Calculated properties

Q: What does r²SCAN give for BaSr2Y6O12 (space group P-6)?
A: The low-frequency dielectric constant is 22.2.